{"compound": "monoclinic hafnia", "system": "complex of interstitial N and a substitutional Zr impurity at the Hf site, charge 0, spin 1/2, about C1 symmetry, nucleus: Hf with 7 O at 2.09 to 2.29 Å and 1 N at 2.18 Å, 2.18 Å from the atom with the most spin", "method": "r2SCAN on HSE06 geometries", "remark": "this charge is never the stable one", "net spin on the atom (in its Voronoi cell) [electrons]": -0.003}
{"compound": "3C-silicon carbide", "system": "substitutional Cu impurity at the Si site, 3C polytype, charge 0, spin 3/2, about Td symmetry, nucleus: Si with 4 C at 1.86 to 1.89 Å, 3.09 Å from the atom with the most spin, mean of 12 alike", "method": "r2SCAN on HSE06 geometries", "net spin on the atom (in its Voronoi cell) [electrons]": 0.010}